DFT results

optB88-vdW//r²SCAN+rVV10 gives the reaction aniline → NHPh* + H* (by N-H scission, opening one of the surface's Si-N bonds) on amorphous Si2N2O surface terminated with 1.7 NH2, 3.4 OH and 3.4 NH groups per nm² (1.18 nm² supercell) (remark: r2SCAN+rVV10 missed its lab check on barriers; its edge-sharing tetrahedra may be unusually reactive; one patch of a glass that a learned potential made; the slab has a lower form) a ΔE‡ (from the adsorbed state) of 1.67 eV and a ΔE‡ relative to the separated reactants of 0.75 eV. RPBE//r²SCAN+rVV10 gives the reaction N2H4(g) → NH2* + NH2* (dissociative adsorption; NH2 goes to the Ga rest atom and NH2 to the Ga adatom) at an adatom and the nearest rest atom (bare Ga and bare Ga) on GaN(0001)-(2×2)-Ga_ad, clean surface (1.05 nm² surface cell) (remark: r2SCAN+rVV10 missed its lab check on barriers) a transition-state energy relative to the adsorbed state of 1.06 eV, a ΔETS with reactants at infinite separation as reference of 0.15 eV and a reverse barrier height Eb,rev of 3.14 eV.